Q: What does DFT-r2SCAN give for RhPt [R-3m, no. 166]?
A: The near-Fermi-level density of states (DOS, window half-width ≈ 0.2 eV) is 1.578 states/eV per atom and the ⟨vF⟩ is 4.005 10⁵ m/s.